* gaseous Hf(NEt2)2, name: bis(diethylamido)hafnium: binary-encounter-Bethe (BEB) theory on Hartree-Fock orbitals with an ωB97M-V threshold (remark: not checked against measurements; Hartree-Fock's electronic state may differ from DFT's) total EI cross section (50 eV) 29.9 Å², total EI cross section (70 eV) 31.3 Å², total EI cross section (100 eV) 30.2 Å², total EI cross section (200 eV) 23.7 Å², total EI cross section (500 eV) 13.8 Å², total EI cross section (1000 eV) 8.36 Å²
* gaseous ReBr, name: rhenium monobromide: binary-encounter-Bethe (BEB) theory on Hartree-Fock orbitals with an ωB97M-V threshold (remark: not checked against measurements; Hartree-Fock's electronic state may differ from DFT's; a ground state's spin is unsure) total EI cross section (50 eV) 9.52 Å², total EI cross section (70 eV) 9.57 Å², total EI cross section (100 eV) 8.98 Å², total EI cross section (200 eV) 6.84 Å², total EI cross section (500 eV) 3.92 Å², total EI cross section (1000 eV) 2.35 Å²
* gaseous Fe(iPr-amd), name: (N,N'-diisopropylacetamidinato)iron: binary-encounter-Bethe (BEB) theory on Hartree-Fock orbitals with an ωB97M-V threshold (remark: not checked against measurements; Hartree-Fock's electronic state may differ from DFT's; a ground state's spin is unsure) total EI cross section (50 eV) 25.4 Å², total EI cross section (70 eV) 27.1 Å², total EI cross section (100 eV) 26.6 Å², total EI cross section (200 eV) 21.5 Å², total EI cross section (500 eV) 12.9 Å², total EI cross section (1000 eV) 7.92 Å²
* gaseous Hf(MeCp)Me(OMe), name: methoxo(methyl)(methylcyclopentadienyl)hafnium: binary-encounter-Bethe (BEB) theory on Hartree-Fock orbitals with an ωB97M-V threshold (remark: not checked against measurements; Hartree-Fock's electronic state may differ from DFT's) total EI cross section (50 eV) 24.2 Å², total EI cross section (70 eV) 25.5 Å², total EI cross section (100 eV) 24.7 Å², total EI cross section (200 eV) 19.6 Å², total EI cross section (500 eV) 11.5 Å², total EI cross section (1000 eV) 6.97 Å²
* gaseous In(allyl), name: (allyl)indium: binary-encounter-Bethe (BEB) theory on Hartree-Fock orbitals with an ωB97M-V threshold (remark: not checked against measurements; a structure keeps a stray imaginary mode) total EI cross section (50 eV) 12.0 Å², total EI cross section (70 eV) 12.4 Å², total EI cross section (100 eV) 11.9 Å², total EI cross section (200 eV) 9.38 Å², total EI cross section (500 eV) 5.57 Å², total EI cross section (1000 eV) 3.41 Å²
* gaseous RuCpMe, name: (cyclopentadienyl)(methyl)ruthenium: binary-encounter-Bethe (BEB) theory on Hartree-Fock orbitals with an ωB97M-V threshold (remark: not checked against measurements; Hartree-Fock's electronic state may differ from DFT's) total EI cross section (50 eV) 19.0 Å², total EI cross section (70 eV) 20.0 Å², total EI cross section (100 eV) 19.4 Å², total EI cross section (200 eV) 15.5 Å², total EI cross section (500 eV) 9.12 Å², total EI cross section (1000 eV) 5.54 Å²
* gaseous CH2SH, name: sulfanylmethyl radical: binary-encounter-Bethe (BEB) theory on Hartree-Fock orbitals with an ωB97M-V threshold (remark: not checked against measurements) total EI cross section (50 eV) 6.59 Å², total EI cross section (70 eV) 6.78 Å², total EI cross section (100 eV) 6.42 Å², total EI cross section (200 eV) 4.89 Å², total EI cross section (500 eV) 2.77 Å², total EI cross section (1000 eV) 1.66 Å²
* gaseous TiCp(NMe2)3, name: (cyclopentadienyl)tris(dimethylamido)titanium: binary-encounter-Bethe (BEB) theory on Hartree-Fock orbitals with an ωB97M-V threshold (remark: not checked against measurements; Hartree-Fock's electronic state may differ from DFT's) total EI cross section (50 eV) 35.3 Å², total EI cross section (70 eV) 37.6 Å², total EI cross section (100 eV) 36.8 Å², total EI cross section (200 eV) 29.4 Å², total EI cross section (500 eV) 17.3 Å², total EI cross section (1000 eV) 10.5 Å²
* gaseous Cu(allyl), name: (allyl)copper: binary-encounter-Bethe (BEB) theory on Hartree-Fock orbitals with an ωB97M-V threshold (remark: not checked against measurements; Hartree-Fock's electronic state may differ from DFT's) total EI cross section (50 eV) 9.71 Å², total EI cross section (70 eV) 10.5 Å², total EI cross section (100 eV) 10.5 Å², total EI cross section (200 eV) 8.97 Å², total EI cross section (500 eV) 5.77 Å², total EI cross section (1000 eV) 3.67 Å²
* gaseous AlMe(O2CH), name: (formato)(methyl)aluminium: binary-encounter-Bethe (BEB) theory on Hartree-Fock orbitals with an ωB97M-V threshold (remark: not checked against measurements) total EI cross section (50 eV) 9.45 Å², total EI cross section (70 eV) 10.1 Å², total EI cross section (100 eV) 9.89 Å², total EI cross section (200 eV) 7.99 Å², total EI cross section (500 eV) 4.77 Å², total EI cross section (1000 eV) 2.92 Å²
* gaseous Cr(CO)4, name: tetracarbonylchromium: binary-encounter-Bethe (BEB) theory on Hartree-Fock orbitals with an ωB97M-V threshold (remark: not checked against measurements; Hartree-Fock's electronic state may differ from DFT's) total EI cross section (50 eV) 11.9 Å², total EI cross section (70 eV) 13.5 Å², total EI cross section (100 eV) 14.0 Å², total EI cross section (200 eV) 12.3 Å², total EI cross section (500 eV) 7.84 Å², total EI cross section (1000 eV) 4.93 Å²
* gaseous SiMe2(tBu), name: (tert-butyl)dimethylsilicon: binary-encounter-Bethe (BEB) theory on Hartree-Fock orbitals with an ωB97M-V threshold (remark: not checked against measurements) total EI cross section (50 eV) 19.1 Å², total EI cross section (70 eV) 20.1 Å², total EI cross section (100 eV) 19.3 Å², total EI cross section (200 eV) 15.0 Å², total EI cross section (500 eV) 8.66 Å², total EI cross section (1000 eV) 5.21 Å²
* gaseous Co(CO)2(NO)(N2), name: dicarbonyl(dinitrogen)(nitrosyl)cobalt: binary-encounter-Bethe (BEB) theory on Hartree-Fock orbitals with an ωB97M-V threshold (remark: not checked against measurements; its ionization threshold is unsure; Hartree-Fock's electronic state may differ from DFT's; spin-contaminated) total EI cross section (50 eV) 10.3 Å², total EI cross section (70 eV) 11.9 Å², total EI cross section (100 eV) 12.6 Å², total EI cross section (200 eV) 11.4 Å², total EI cross section (500 eV) 7.53 Å², total EI cross section (1000 eV) 4.80 Å²
* gaseous ZrCl(NH2)2, name: diamidochlorozirconium: binary-encounter-Bethe (BEB) theory on Hartree-Fock orbitals with an ωB97M-V threshold (remark: not checked against measurements; Hartree-Fock's electronic state may differ from DFT's) total EI cross section (50 eV) 12.4 Å², total EI cross section (70 eV) 13.0 Å², total EI cross section (100 eV) 12.6 Å², total EI cross section (200 eV) 9.94 Å², total EI cross section (500 eV) 5.81 Å², total EI cross section (1000 eV) 3.52 Å²
* gaseous tBu, name: tert-butyl radical: binary-encounter-Bethe (BEB) theory on Hartree-Fock orbitals with an ωB97M-V threshold (remark: not checked against measurements) total EI cross section (50 eV) 10.4 Å², total EI cross section (70 eV) 11.0 Å², total EI cross section (100 eV) 10.7 Å², total EI cross section (200 eV) 8.42 Å², total EI cross section (500 eV) 4.90 Å², total EI cross section (1000 eV) 2.96 Å²
* gaseous Sc(MeCp)2, name: bis(methylcyclopentadienyl)scandium: binary-encounter-Bethe (BEB) theory on Hartree-Fock orbitals with an ωB97M-V threshold (remark: not checked against measurements; Hartree-Fock's electronic state may differ from DFT's) total EI cross section (50 eV) 29.8 Å², total EI cross section (70 eV) 31.3 Å², total EI cross section (100 eV) 30.3 Å², total EI cross section (200 eV) 23.9 Å², total EI cross section (500 eV) 14.0 Å², total EI cross section (1000 eV) 8.46 Å²
* gaseous InH2(NMe3), name: dihydrido(trimethylamine)indium: binary-encounter-Bethe (BEB) theory on Hartree-Fock orbitals with an ωB97M-V threshold (remark: not checked against measurements) total EI cross section (50 eV) 14.5 Å², total EI cross section (70 eV) 15.3 Å², total EI cross section (100 eV) 14.9 Å², total EI cross section (200 eV) 11.9 Å², total EI cross section (500 eV) 7.14 Å², total EI cross section (1000 eV) 4.38 Å²
* gaseous Cu(acac)(PH3), name: (acetylacetonato)(phosphine)copper: binary-encounter-Bethe (BEB) theory on Hartree-Fock orbitals with an ωB97M-V threshold (remark: not checked against measurements; its ionization threshold is unsure; Hartree-Fock's electronic state may differ from DFT's) total EI cross section (50 eV) 18.3 Å², total EI cross section (70 eV) 20.2 Å², total EI cross section (100 eV) 20.4 Å², total EI cross section (200 eV) 17.5 Å², total EI cross section (500 eV) 11.0 Å², total EI cross section (1000 eV) 6.94 Å²
* gaseous CaBr, name: calcium monobromide: binary-encounter-Bethe (BEB) theory on Hartree-Fock orbitals with an ωB97M-V threshold (remark: not checked against measurements) total EI cross section (50 eV) 9.45 Å², total EI cross section (70 eV) 8.84 Å², total EI cross section (100 eV) 7.79 Å², total EI cross section (200 eV) 5.40 Å², total EI cross section (500 eV) 2.87 Å², total EI cross section (1000 eV) 1.67 Å²
* gaseous IrCp(PF3), name: (cyclopentadienyl)(trifluorophosphine)iridium: binary-encounter-Bethe (BEB) theory on Hartree-Fock orbitals with an ωB97M-V threshold (remark: not checked against measurements; Hartree-Fock's electronic state may differ from DFT's; a ground state's spin is unsure) total EI cross section (50 eV) 18.9 Å², total EI cross section (70 eV) 20.6 Å², total EI cross section (100 eV) 20.6 Å², total EI cross section (200 eV) 17.1 Å², total EI cross section (500 eV) 10.5 Å², total EI cross section (1000 eV) 6.48 Å²
* gaseous Ti(NEtMe)4, name: tetrakis(ethylmethylamido)titanium: binary-encounter-Bethe (BEB) theory on Hartree-Fock orbitals with an ωB97M-V threshold (remark: not checked against measurements; Hartree-Fock's electronic state may differ from DFT's) total EI cross section (50 eV) 42.4 Å², total EI cross section (70 eV) 45.2 Å², total EI cross section (100 eV) 44.3 Å², total EI cross section (200 eV) 35.3 Å², total EI cross section (500 eV) 20.8 Å², total EI cross section (1000 eV) 12.6 Å²
* gaseous MoO(Me-amd)2, name: bis(N,N'-dimethylacetamidinato)oxomolybdenum: binary-encounter-Bethe (BEB) theory on Hartree-Fock orbitals with an ωB97M-V threshold (remark: not checked against measurements; Hartree-Fock's electronic state may differ from DFT's) total EI cross section (50 eV) 31.5 Å², total EI cross section (70 eV) 33.9 Å², total EI cross section (100 eV) 33.5 Å², total EI cross section (200 eV) 27.2 Å², total EI cross section (500 eV) 16.2 Å², total EI cross section (1000 eV) 9.88 Å²
* gaseous GaMe(OAc), name: (acetato)(methyl)gallium: binary-encounter-Bethe (BEB) theory on Hartree-Fock orbitals with an ωB97M-V threshold (remark: not checked against measurements) total EI cross section (50 eV) 11.3 Å², total EI cross section (70 eV) 12.3 Å², total EI cross section (100 eV) 12.4 Å², total EI cross section (200 eV) 10.3 Å², total EI cross section (500 eV) 6.43 Å², total EI cross section (1000 eV) 4.03 Å²
* gaseous Ti(NH2)(NMe2), name: amido(dimethylamido)titanium: binary-encounter-Bethe (BEB) theory on Hartree-Fock orbitals with an ωB97M-V threshold (remark: not checked against measurements; Hartree-Fock's electronic state may differ from DFT's; a structure keeps a stray imaginary mode) total EI cross section (50 eV) 13.8 Å², total EI cross section (70 eV) 14.6 Å², total EI cross section (100 eV) 14.3 Å², total EI cross section (200 eV) 11.4 Å², total EI cross section (500 eV) 6.78 Å², total EI cross section (1000 eV) 4.13 Å²